Calculated properties

With PBE0-D3(BJ)/SMD//B3LYP-D4, we obtain for Ge-Sn bond breaking by OH⁻(aq) in GeSn modeled as a Ge(OH)₃-SnH₃ cluster (3 further explicit waters, etchant at 1 mol/L, associative path) (remark: this method missed its lab check) a Gibbs free energy of association of the separated reactants into the reactant complex at 25 °C of 6.6 kJ mol⁻¹, a ΔG‡(TS1) vs. separated reactants (Ge–O formation, 25 °C) of 35.2 kJ mol⁻¹, a Gibbs free energy of the first intermediate (adduct) relative to the separated reactants at 25 °C of 23.2 kJ mol⁻¹, a Gibbs free energy of TS2 (Ge–Sn bond cleavage) relative to the separated reactants at 25 °C of 48.2 kJ mol⁻¹, a G_rel of intermediate 2 after bond scission and attachment of a new group to the center (25 °C, reference: separated reactants) of 28.5 kJ mol⁻¹ and a G(TS3, H transfer) − G(isolated reactants) at 25 °C of 70.9 kJ mol⁻¹.
Calculations on the aqueous cleavage of the Si-Ge bond of Si(GeH3)(OH)2-GeH3 (a cluster model of SiGe) by HCl (3 further explicit waters, etchant at 1 mol/L, its parts already together, direct path with no adduct) with PBE0-D3(BJ)/SMD//B3LYP-D4 (remark: this method missed its lab check) yield a Gibbs free energy of association of the separated reactants into the reactant complex at 25 °C of 8.1 kJ mol⁻¹, a free energy of TS1 (forming Si-Cl, breaking Si-Ge) relative to isolated reactants at 25 °C of 95.3 kJ mol⁻¹, a Gibbs energy with respect to the infinitely separated reactants of the intermediate with the bond cleaved and a new group attached to the centre at 25 °C of 77.4 kJ mol⁻¹, a Gibbs energy ΔG at 25 °C of transition state 2 (2 hydrogen transfers) referenced to infinitely separated reactants of 75.0 kJ mol⁻¹ and a Gibbs free energy of the product complex relative to the separated reactants at 25 °C of -42.7 kJ mol⁻¹.
Calculations on NH₄⁺-assisted cleavage by F⁻ of the Si–O bond in a SiF₃-OSiH₃ cluster representing SiO₂ in water (3 further explicit waters, etchant at 1 mol/L, its parts already together, associative path) with PBE0-D3(BJ)/SMD//B3LYP-D4 (remark: this method missed its lab check) yield a Gibbs free energy of association of the separated reactants into the reactant complex at 25 °C of 34.7 kJ mol⁻¹, a Gibbs free energy of the first intermediate (adduct) relative to the separated reactants at 25 °C of -22.7 kJ mol⁻¹, a ΔG‡(TS2) with respect to the separated reactants for Si–O bond formation at 25 °C of -2.0 kJ mol⁻¹, a Gibbs free energy change from the separated reactants to the second intermediate, an adduct, at 25 °C of -14.3 kJ mol⁻¹, a ΔG(separated reactants → TS3) at 25 °C with 3 H transfers in TS3 of 12.3 kJ mol⁻¹ and a G_rel of the 3rd intermediate (adduct, T = 25 °C, zero at isolated reactants) of 5.6 kJ mol⁻¹.
With r2SCAN-D4/SMD//B3LYP-D4, we obtain for OH⁻ attack on cluster-modeled low-k organosilicate (Si(CH₃)₂(OH)-OSiH₃) in water with Si-O bond rupture (3 further explicit waters, etchant at 1 mol/L, associative path) (remark: this method missed its lab check) a Gibbs free energy of association of the separated reactants into the reactant complex at 25 °C of -7.2 kJ mol⁻¹, a ΔG‡(TS1) vs. separated reactants (Si–O formation, 25 °C) of 55.5 kJ mol⁻¹, a G_rel of the intermediate (adduct, 25 °C, separated reactants as reference) of 48.8 kJ mol⁻¹, a Gibbs free energy of TS2 (Si–O bond cleavage) relative to the separated reactants at 25 °C of 55.1 kJ mol⁻¹ and a Gibbs free energy of the product complex relative to the separated reactants at 25 °C of -10.4 kJ mol⁻¹.
With ωB97M-V/C-PCM//B3LYP-D4, we obtain for the aqueous cleavage of the Si-C bond of SiF3-CH(SiH3)2 (a cluster model of SiC or SiCO) by HF2⁻ (3 further explicit waters, etchant at 1 mol/L, associative path) (remark: this method missed its lab check) a Gibbs free energy of association of the separated reactants into the reactant complex at 25 °C of 28.5 kJ mol⁻¹, a ΔG‡(TS1) vs. separated reactants (Si–F formation, 25 °C) of 33.6 kJ mol⁻¹, a Gibbs free energy of the first intermediate (adduct) relative to the separated reactants at 25 °C of -5.7 kJ mol⁻¹, a ΔG(TS2, Si–F formation + H transfer) vs. separated reactants at 25 °C of 19.4 kJ mol⁻¹, a Gibbs free energy change from the separated reactants to the second intermediate, an adduct, at 25 °C of 19.2 kJ mol⁻¹ and a Gibbs energy of the third transition state relative to the separated reactants (Si-C breaks and 3 H transfers, 25 °C) of 102.4 kJ/mol.
With ωB97M-V/C-PCM//B3LYP-D4, we obtain for the reaction in which NH₃ cleaves the Ti–N bond of Ti(OH)₃-NHTi(OH)₃, a model fragment of an oxidised titanium nitride surface, in an aqueous medium (3 further explicit waters, etchant at 1 mol/L, a path on which the metal first binds the new group) (remark: this method missed its lab check; includes the metal's uptake of water; the metal may hold too few waters; forms with a further bridge, which can be much lower, were left out) a Gibbs free energy of association of the separated reactants into the reactant complex at 25 °C of -35.0 kJ mol⁻¹, a ΔG‡(TS1) vs. separated reactants (Ti–N formation, 25 °C) of 9.7 kJ mol⁻¹, a G(intermediate) − G(separated reactants) at 25 °C (bond intact, new non-aqua ligand on the metal) of -22.1 kJ mol⁻¹, a Gibbs free energy of TS2 (Ti–N bond cleavage) relative to the separated reactants at 25 °C of -6.6 kJ mol⁻¹ and a Gibbs free energy of the product complex relative to the separated reactants at 25 °C of -72.3 kJ mol⁻¹.
Calculations on cleavage by HF₂⁻ in water of the Si–N bond of a corner SiH-NH unit in the silicon nitride cage cluster Si₄(NH)₆ with its remaining corners capped by H (3 further explicit waters, etchant at 1 mol/L, associative path) with ωB97M-V/C-PCM//B3LYP-D4 (remark: this method missed its lab check) yield a Gibbs free energy of association of the separated reactants into the reactant complex at 25 °C of 47.0 kJ mol⁻¹, a ΔG‡(TS1) vs. separated reactants (Si–F formation, 25 °C) of 52.5 kJ mol⁻¹, a G_rel of the intermediate (adduct, 25 °C, separated reactants as reference) of -19.3 kJ mol⁻¹ and a Gibbs free energy of the product complex relative to the separated reactants at 25 °C of -77.6 kJ mol⁻¹.
Calculations on the aqueous cleavage of the Ti-N bond of Ti(OOH)(OH)2-NHTi(OH)3 (a cluster model of titanium nitride in peroxide) by HF (3 further explicit waters, etchant at 1 mol/L, a path on which the metal first binds the new group) with PBE0-D3(BJ)/SMD//B3LYP-D4 (remark: this method missed its lab check; includes the metal's uptake of water; the metal may hold too few waters; forms with a further bridge, which can be much lower, were left out) yield a Gibbs free energy of association of the separated reactants into the reactant complex at 25 °C of 8.8 kJ mol⁻¹, a first transition-state free energy with respect to infinitely separated reactants (titanium–fluorine bond formation and hydrogen transfer, 25 °C) of 11.6 kJ mol⁻¹, a G(intermediate) − G(separated reactants) at 25 °C (bond intact, new non-aqua ligand on the metal) of -35.9 kJ mol⁻¹, a Gibbs free energy of TS2 (Ti–N bond cleavage) relative to the separated reactants at 25 °C of -2.7 kJ mol⁻¹ and a Gibbs free energy of the product complex relative to the separated reactants at 25 °C of -74.5 kJ mol⁻¹.
With LC-ωPBE-D3(BJ)/SMD//B3LYP-D4, we obtain for the aqueous cleavage of the Si-O bond of Si(C2H5)(OH)2-OSiH3 (a cluster model of a low-k film or a silane's monolayer) by acid hydrolysis with H3O⁺ (3 further explicit waters, etchant at 1 mol/L, associative path) (remark: this method missed its lab check; probably too high, as the hydronium must stay beside the bond) a Gibbs free energy of association of the separated reactants into the reactant complex at 25 °C of 34.8 kJ mol⁻¹, a Gibbs free energy of the first transition state (Si-O bond formation and 2 H transfers) relative to the separated reactants at 25 °C of 92.5 kJ mol⁻¹, a G_rel of the intermediate (adduct, 25 °C, separated reactants as reference) of 90.7 kJ mol⁻¹, a Gibbs free energy ΔG at 25 °C of the second transition state, in which the Si–O bond breaks and H is transferred, referenced to infinitely separated reactants of 92.2 kJ mol⁻¹ and a Gibbs free energy of the product complex relative to the separated reactants at 25 °C of 55.1 kJ mol⁻¹.
Calculations on the aqueous cleavage of the Si-H bond of Si-H at a corner of a ten-atom cage cut from silicon and capped with H, as on a (111) face (a cluster model of silicon) by HF2⁻ (3 further explicit waters, etchant at 1 mol/L, associative path) with r2SCAN-D4/SMD//B3LYP-D4 (remark: this method missed its lab check) yield a Gibbs free energy of association of the separated reactants into the reactant complex at 25 °C of 28.9 kJ mol⁻¹, a Gibbs free energy of the first transition state (Si-F bond formation and 2 H transfers) relative to the separated reactants at 25 °C of 68.7 kJ mol⁻¹, a G_rel of the intermediate (adduct, 25 °C, separated reactants as reference) of 60.8 kJ mol⁻¹, a G(TS2) − G(separated reactants) for the Si–H bond-breaking and H-transfer step at 25 °C of 107.8 kJ mol⁻¹ and a Gibbs free energy of the product complex relative to the separated reactants at 25 °C of -1.4 kJ mol⁻¹.
Calculations on the rupture of the Si–F bond in SiH₃-F by hydrolysis in aqueous medium with HF as promoter (3 further explicit waters, etchant at 1 mol/L, associative path) with LC-ωPBE-D3(BJ)/SMD//B3LYP-D4 (remark: this method missed its lab check) yield a Gibbs free energy of association of the separated reactants into the reactant complex at 25 °C of 27.0 kJ mol⁻¹, a G_rel of the intermediate (adduct, 25 °C, separated reactants as reference) of 23.5 kJ mol⁻¹, a free energy of the second transition state (Si–F bond breaking and 5 hydrogen transfers) with respect to the isolated reactants at 25 °C of 59.8 kJ mol⁻¹ and a Gibbs free energy of the product complex relative to the separated reactants at 25 °C of 45.6 kJ mol⁻¹.
With PBE0-D3(BJ)/SMD//B3LYP-D4, we obtain for the aqueous cleavage of the Ge-O bond of Ge(GeH3)3-OH (a cluster model of germanium) by H2O2 (keeping its O-O bond) (3 further explicit waters, etchant at 1 mol/L, associative path) (remark: this method missed its lab check) a Gibbs free energy of association of the separated reactants into the reactant complex at 25 °C of 14.9 kJ mol⁻¹, a Gibbs free energy of the first transition state (Ge-O bond formation and 2 H transfers) relative to the separated reactants at 25 °C of 101.4 kJ mol⁻¹, a G_rel of the intermediate (adduct, 25 °C, separated reactants as reference) of 98.5 kJ mol⁻¹, a free energy of the second transition state (Ge–O bond breaking and 2 hydrogen transfers) with respect to the isolated reactants at 25 °C of 99.4 kJ mol⁻¹ and a Gibbs free energy of the product complex relative to the separated reactants at 25 °C of 14.4 kJ mol⁻¹.
Calculations on the wet-etch step in which aqueous F⁻ breaks the Si-N bond of the SiCN cluster model Si(CH₃)₂(NH₂)-NHSiH₃ (3 further explicit waters, etchant at 1 mol/L, associative path) with ωB97M-V/SMD//B3LYP-D4 (remark: this method missed its lab check) yield a Gibbs free energy of association of the separated reactants into the reactant complex at 25 °C of 22.8 kJ mol⁻¹, a ΔG‡(TS1) vs. separated reactants (Si–F formation, 25 °C) of 87.1 kJ mol⁻¹, a G_rel of the intermediate (adduct, 25 °C, separated reactants as reference) of 79.7 kJ mol⁻¹, a Gibbs free energy ΔG at 25 °C of the second transition state, in which the Si–N bond breaks and H is transferred, referenced to infinitely separated reactants of 97.5 kJ mol⁻¹ and a Gibbs free energy of the product complex relative to the separated reactants at 25 °C of 54.0 kJ mol⁻¹.
With LC-ωPBE-D3(BJ)/SMD//B3LYP-D4, we obtain for the aqueous reaction of HCl with B(OH)₂-OSi(OH)₃ (a model cluster for borosilicate glass) that breaks the B–O bond (3 further explicit waters, etchant at 1 mol/L, its parts already together, associative path) (remark: this method missed its lab check) a Gibbs free energy of association of the separated reactants into the reactant complex at 25 °C of 8.4 kJ mol⁻¹, a ΔG‡(TS1) vs. separated reactants (B–Cl formation, 25 °C) of 80.1 kJ mol⁻¹, a Gibbs free energy of the first intermediate (adduct) relative to the separated reactants at 25 °C of 60.9 kJ mol⁻¹, a Gibbs free energy change from the separated reactants to the second intermediate, an adduct, at 25 °C of 78.7 kJ mol⁻¹, a Gibbs free energy of TS3 (B-O bond cleavage) relative to the separated reactants at 25 °C of 93.2 kJ mol⁻¹ and a Gibbs free energy of the product complex relative to the separated reactants at 25 °C of 67.2 kJ mol⁻¹.
Calculations on the breaking of the Sn-O bond in a cluster model of SnO₂, Sn(OH)₃-OSn(OH)₃, by aqueous H₂O₂ along a pathway that preserves the latter's O-O bond (3 further explicit waters, etchant at 1 mol/L, a path on which the metal first binds the new group) with ωB97M-V/SMD//B3LYP-D4 (remark: this method missed its lab check; includes the metal's uptake of water; the metal may hold too few waters; forms with a further bridge, which can be much lower, were left out) yield a Gibbs free energy of association of the separated reactants into the reactant complex at 25 °C of -76.6 kJ mol⁻¹, a ΔG‡(TS1) vs. separated reactants (Sn–O formation, 25 °C) of -35.0 kJ mol⁻¹, a Gibbs free energy of the first intermediate (bond intact, new non-water ligand on the metal) relative to the separated reactants at 25 °C of -75.6 kJ mol⁻¹, a Gibbs free energy of the second transition state (H transfer) relative to the separated reactants at 25 °C of -50.4 kJ mol⁻¹, a G_rel of intermediate 2 after coordination of a new non-water ligand to the metal and before bond cleavage (25 °C, reference: separated reactants) of -70.2 kJ mol⁻¹ and a Gibbs free energy of TS3 (Sn-O bond cleavage) relative to the separated reactants at 25 °C of -27.4 kJ mol⁻¹.
Calculations on Si-O bond breaking by OH⁻(aq) in SiO₂ modeled as a Si(OH)₂F-OSi(OH)₃ cluster (1 further explicit water, etchant at 1 mol/L, associative path) with ωB97M-V/SMD//B3LYP-D4 (remark: this method missed its lab check; with so few waters the separated reactants lie too high, so the etchant seems too reactive) yield a Gibbs free energy of association of the separated reactants into the reactant complex at 25 °C of -62.4 kJ mol⁻¹, a first transition-state free energy with respect to infinitely separated reactants (silicon–oxygen bond formation and hydrogen transfer, 25 °C) of -23.0 kJ mol⁻¹, a G_rel of the intermediate (adduct, 25 °C, separated reactants as reference) of -62.2 kJ mol⁻¹, a Gibbs free energy of TS2 (Si–O bond cleavage) relative to the separated reactants at 25 °C of -24.4 kJ mol⁻¹ and a Gibbs free energy of the product complex relative to the separated reactants at 25 °C of -47.5 kJ mol⁻¹.
With ωB97M-V/C-PCM//B3LYP-D4, we obtain for the wet-etch step in which aqueous F⁻ breaks the Ge-Si bond of the SiGe cluster model Ge(SiH₃)F₂-SiH₃ (3 further explicit waters, etchant at 1 mol/L, associative path) (remark: this method missed its lab check) a Gibbs free energy of association of the separated reactants into the reactant complex at 25 °C of 22.4 kJ mol⁻¹, a ΔG‡(TS1) vs. separated reactants (Ge–F formation, 25 °C) of 27.2 kJ mol⁻¹, a Gibbs free energy of the first intermediate (adduct) relative to the separated reactants at 25 °C of -0.1 kJ mol⁻¹, a ΔG‡(TS2) with respect to the separated reactants for Ge–O bond formation at 25 °C of 52.5 kJ mol⁻¹, a Gibbs free energy change from the separated reactants to the second intermediate, an adduct, at 25 °C of 49.4 kJ mol⁻¹ and a Gibbs free energy of TS3 (Ge-Si bond cleavage) relative to the separated reactants at 25 °C of 121.6 kJ mol⁻¹.
Calculations on the oxidation of the Si-H bond in the SiGe cluster model SiH(GeH₃)₂-H by aqueous peracetic acid (3 further explicit waters, etchant at 1 mol/L, one-step oxidation) with ωB97M-V/SMD//B3LYP-D4 (remark: this method missed its lab check) yield a Gibbs free energy of association of the separated reactants into the reactant complex at 25 °C of 23.2 kJ mol⁻¹ and a Gibbs free energy of the product complex relative to the separated reactants at 25 °C of -388.2 kJ mol⁻¹.
Calculations on the aqueous cleavage of the Ge-Ge bond of GeH3-GeH3 (a cluster model of germanium) by F⁻ (3 further explicit waters, etchant at 1 mol/L, direct path with no adduct) with ωB97M-V/SMD//B3LYP-D4 (remark: this method missed its lab check) yield a Gibbs free energy of association of the separated reactants into the reactant complex at 25 °C of 31.7 kJ mol⁻¹, a Gibbs energy of the first intermediate relative to the separated reactants (with the bond broken and a new group on the center, 25 °C) of 132.4 kJ/mol, a G_rel of intermediate 2 after bond scission and attachment of a new group to the center (25 °C, reference: separated reactants) of 131.3 kJ mol⁻¹, a G(TS3, H transfer) − G(isolated reactants) at 25 °C of 151.6 kJ mol⁻¹ and a Gibbs free energy of the product complex relative to the separated reactants at 25 °C of 55.6 kJ mol⁻¹.
With PBE0-D3(BJ)/SMD//B3LYP-D4, we obtain for the aqueous cleavage of the Si-N bond of Si(OH)3-N(CH3)2 (a cluster model of SiCN) by water (helped by H3PO4) (3 further explicit waters, etchant at 1 mol/L, associative path) (remark: this method missed its lab check) a Gibbs free energy of association of the separated reactants into the reactant complex at 25 °C of -29.2 kJ mol⁻¹, a ΔG‡(TS1) vs. separated reactants (Si–O formation, 25 °C) of -5.1 kJ mol⁻¹, a Gibbs free energy of the first intermediate (adduct) relative to the separated reactants at 25 °C of -12.1 kJ mol⁻¹, a Gibbs free energy change from the separated reactants to the second intermediate, an adduct, at 25 °C of -16.9 kJ mol⁻¹, a G(TS3, Si-N breaking + H transfer) − G(separated reactants) at 25 °C of -4.6 kJ mol⁻¹ and a Gibbs free energy of the product complex relative to the separated reactants at 25 °C of -105.6 kJ mol⁻¹.
Calculations on In-As bond breaking by HF₂⁻(aq) in InAs modeled as an In(OH)₂(H₂O)-AsH₂ cluster (3 further explicit waters, etchant at 1 mol/L, a path on which the metal first binds the new group) with ωB97M-V/SMD//B3LYP-D4 (remark: this method missed its lab check; includes the metal's uptake of water; the metal may hold too few waters) yield a Gibbs free energy of association of the separated reactants into the reactant complex at 25 °C of -13.5 kJ mol⁻¹, a ΔG‡(TS1) vs. separated reactants (In–F formation, 25 °C) of 3.7 kJ mol⁻¹, a Gibbs free energy of the first intermediate (bond intact, new non-water ligand on the metal) relative to the separated reactants at 25 °C of -17.2 kJ mol⁻¹, a Gibbs free energy of the second transition state (H transfer) relative to the separated reactants at 25 °C of 60.8 kJ mol⁻¹, a G_rel of intermediate 2 after coordination of a new non-water ligand to the metal and before bond cleavage (25 °C, reference: separated reactants) of 18.9 kJ mol⁻¹ and a Gibbs energy of the third activated complex (In-F bond forming) minus the summed Gibbs energies of the individual reactants at 25 °C of 50.6 kJ mol⁻¹.
With LC-ωPBE-D3(BJ)/SMD//B3LYP-D4, we obtain for the wet-etch step in which aqueous F⁻ breaks the Sc-O bond of the Sc₂O₃ cluster model Sc(OH)F(H₂O)-OSc(OH)₂(H₂O) (3 further explicit waters, etchant at 1 mol/L, a path on which the metal first binds the new group) (remark: this method missed its lab check; includes the metal's uptake of water; the metal may hold too few waters; forms with a further bridge, which can be much lower, were left out) a Gibbs free energy of association of the separated reactants into the reactant complex at 25 °C of -46.9 kJ mol⁻¹, a ΔG‡(TS1) vs. separated reactants (Sc–F formation, 25 °C) of -8.1 kJ mol⁻¹, a G(intermediate) − G(separated reactants) at 25 °C (bond intact, new non-aqua ligand on the metal) of -75.0 kJ mol⁻¹, a Gibbs free energy of TS2 (Sc–O bond cleavage) relative to the separated reactants at 25 °C of -25.3 kJ mol⁻¹ and a Gibbs free energy of the product complex relative to the separated reactants at 25 °C of -49.5 kJ mol⁻¹.
With ωB97M-V/SMD//B3LYP-D4, we obtain for the reaction of TaO(OH)₂-NHTaO(OH)₂ (a model cluster for the oxidized tantalum nitride surface) with H₂O₂ in water that breaks the Ta–N bond without O–O cleavage (3 further explicit waters, etchant at 1 mol/L, a path on which the metal first binds the new group) (remark: this method missed its lab check; includes the metal's uptake of water; the metal may hold too few waters; forms with a further bridge, which can be much lower, were left out) a Gibbs free energy of association of the separated reactants into the reactant complex at 25 °C of -73.5 kJ mol⁻¹, a ΔG‡(TS1) vs. separated reactants (Ta–O formation, 25 °C) of -73.2 kJ mol⁻¹, a Gibbs free energy of the first intermediate (bond intact, new non-water ligand on the metal) relative to the separated reactants at 25 °C of -84.0 kJ mol⁻¹, a Gibbs energy ΔG at 25 °C of transition state 2 (2 hydrogen transfers) referenced to infinitely separated reactants of -80.1 kJ mol⁻¹, a G_rel of intermediate 2 after coordination of a new non-water ligand to the metal and before bond cleavage (25 °C, reference: separated reactants) of -92.7 kJ mol⁻¹ and a Gibbs free energy of the product complex relative to the separated reactants at 25 °C of -124.2 kJ mol⁻¹.
Calculations on the aqueous cleavage of the Al-O bond of AlF2(H2O)-OAl(OH)2(H2O) (a cluster model of Al2O3) by HF (3 further explicit waters, etchant at 1 mol/L, a path on which the metal first binds the new group) with ωB97M-V/SMD//B3LYP-D4 (remark: this method missed its lab check; includes the metal's uptake of water; the metal may hold too few waters; forms with a further bridge, which can be much lower, were left out) yield a Gibbs free energy of association of the separated reactants into the reactant complex at 25 °C of -17.5 kJ mol⁻¹, a first transition-state free energy with respect to infinitely separated reactants (aluminum–fluorine bond formation and hydrogen transfer, 25 °C) of -3.6 kJ mol⁻¹, a G(intermediate) − G(separated reactants) at 25 °C (bond intact, new non-aqua ligand on the metal) of -38.6 kJ mol⁻¹, a Gibbs free energy of TS2 (Al–O bond cleavage) relative to the separated reactants at 25 °C of -12.0 kJ mol⁻¹ and a Gibbs free energy of the product complex relative to the separated reactants at 25 °C of -34.0 kJ mol⁻¹.